Mo(PhEt)2 adsorbed on Mo(111), PhEt: ethylbenzene; rev-vdW-DF2 (remark: some starts fell apart, so it may be short-lived); shortest bond from adsorbate Mo to surface Mo 2.68 Å; shortest bond from adsorbate C to surface Mo 2.42 Å; shortest bond from adsorbate H to surface Mo 1.94 Å; longest C-C bond length within the adsorbate 1.52 Å; longest Mo-C bond length within the adsorbate 2.32 Å; C-H bond length within the adsorbate 1.21 Å